Q: What does PBEsol ΔSCF on r2SCAN geometries give for a Ni substitutional on Sn in rutile tin(IV) oxide (charge 0, atom: Sn with 6 O at 2.05 to 2.07 Å, 4.8 Å from the defect) (remark: such values missed their lab check, which had only other elements)?
A: The ΔEB(Sn 3d) relative to the perfect crystal is -0.03 eV.